Calculated properties

EV93 predicts that BiCdCsCl6 [P312] has a theoretical lowest direct band-gap energy E_dir of 4.507 eV.

HSE06 gives SnHf5Se12 [F222] a theoretical bandgap of 0.84 eV.

PBEsol gives HgBeS2 [Cm] (under biaxial strain of +0.75% in the (001) plane) (remark: without LO-TO splitting) a highest Γ-point phonon frequency of 549 cm⁻¹.

PBEsol gives AlHf2Si2 [Immm] an E_f of -0.70 eV per atom.

HISS gives Zn2Cd6SSe7 [P3m1] ((0001) in-plane biaxial strain of +4.5%, no out-of-plane cell relaxation) a theoretical bandgap of 1.92 eV.

PBEsol+DMFT predicts that Mo3S4Se2 [P3m1] has a largest long-lived d-shell local moment in the paramagnetic state of 0.105 μ_B, a maximum equal-time d-shell moment of 1.778 μ_B and a mass enhancement m*/m of 1.103.

PET-MAD-S 1.6 (machine-learned potential) gives Zn2BeS2Se [P3m1] a second-order elastic constant C44 of 35.00 GPa, a polycrystalline Poisson's ratio ν (Hill average) of 0.280, a longitudinal wave speed cL in a polycrystal of 5.506 km/s, a transverse wave speed cT in a polycrystalline solid of 3.042 km/s and a Debye temperature (elastic) of 379.1 K.

PBEsol gives Y2Co2In [Immm] a density of states within about 0.4 eV of the Fermi energy of 0.870 states/eV per atom, a spin polarization near EF of -3.60 %, a largest normal-mode wavenumber at the simulation cell's Brillouin-zone center of 261.9 cm⁻¹ and a largest local magnetic moment (spin contribution) of 0.279 μ_B.

rigid-ion Morse (force field) gives C3S (Ca3SiO5) [P-43m] a bulk modulus of 100 GPa.

PBEsol predicts that GaTa2 [P6_3/mmc] has a second-order elastic constant C33 of 403.1 GPa, a second-order elastic constant C44 of 43.77 GPa, a polycrystalline Poisson's ratio ν (Hill average) of 0.374, a longitudinal wave speed cL in a polycrystal of 4.282 km/s, a transverse wave speed cT in a polycrystalline solid of 1.923 km/s and a Debye temperature (elastic) of 253.9 K.

vdW-DF gives NaGeAs [R3m] a second-order elastic constant C33 of 41.18 GPa, a second-order elastic constant C44 of 10.58 GPa, a polycrystalline Poisson's ratio ν (Hill average) of 0.248, a longitudinal wave speed cL in a polycrystal of 3.793 km/s, a transverse wave speed cT in a polycrystalline solid of 2.196 km/s and a Debye temperature (elastic) of 245.2 K.

optB88-vdW predicts that HfTiSe2Te2 [P-3m1] (+1.5% uniaxial strain along [11-20]) (remark: without LO-TO splitting) has a highest Γ-point phonon frequency of 250 cm⁻¹.

r2SCAN+rVV10 gives CuSr2O2F [R-3m] a mean atomic volume of 18.0 Å^3/atom.

PBEsol gives HfPt7 [Fm-3m] a mean atomic volume of 15.5 Å^3/atom.

r2SCAN50 gives MoNaLiS4 [I-4] a theoretical bandgap of 4.80 eV.

HSE06 gives Al3RuNb2 [P6_3/mmc] a density of states within about 0.4 eV of the Fermi energy of 0.504 states/eV per atom.

PBEsol gives CdSbP [C2] (remark: doubtful: the gap is so narrow that the bands may be inverted) a conduction-band effective mass of 0.09 mₑ.

r2SCAN+rVV10 gives BiSbSSe2 [C2/m] an E_f of -0.36 eV per atom.

r²SCAN predicts that Ti3Au [I4/mmm] has an E_f of -0.26 eV per atom.

vdW-DF3-opt1 gives K2NbAsO6 [Fm-3m] (remark: doubtful) a directionally averaged hole effective mass (harmonic mean) of 1.362 mₑ.

SCAN gives Al3In2P5 [I-4m2] (pressure: 2 GPa) a mean atomic volume of 21.8 Å^3/atom.

PBEsol predicts that CsNaK4I6 [C2/m] has a conduction-band effective mass of 0.32 mₑ.

PBEsol+SOC predicts that Cu2GdMg [Fm-3m] has a net magnetization of 1.82 μB per atom.

PBEsol gives Al3InN4 [P3m1] (remark: without LO-TO splitting) a highest Γ-point phonon frequency of 807 cm⁻¹.

r2SCAN+D3(BJ)-ATM+SOC gives ScSb3STe5 [Pm] (remark: doubtful: it includes the strain energy of another functional's geometry) an E_f of -0.51 eV per atom.

HSE06 gives SrHfO3 [R3c] (on the lattice of CaHfO3) a theoretical bandgap of 5.92 eV. In the lab, unstrained SrHfO3 (cubic perovskite, Pm-3m) shows a band gap of 6.1 eV.

LDA predicts that inverse Heusler Fe2CoSi [F-43m] has a density of states within about 0.2 eV of the Fermi energy of 0.460 states/eV per atom, a mean Fermi speed of 3.698 10⁵ m/s, a spin polarization near EF of 33.67 % and a largest local magnetic moment (spin contribution) of 2.737 μ_B.

PET-MAD-S 1.6 (machine-learned potential) gives Rb2Ba2BiSb [P-4m2] an E_f of -0.91 eV per atom.

RPA@r2SCAN predicts that Mg4SbPN6 [Cm] has an E_f of -0.75 eV per atom.

PET-OMat-S (machine-learned potential) gives In3PAsSb [C222] (remark: without LO-TO splitting) a highest Γ-point phonon frequency of 276 cm⁻¹.

r2SCAN-L gives Y2BaO2 [I4/mmm] a mean atomic volume of 28.7 Å^3/atom.

HSE06 gives W2ZrSSe5 [P3m1] a density of states within about 0.2 eV of the Fermi energy of 0.195 states/eV per atom.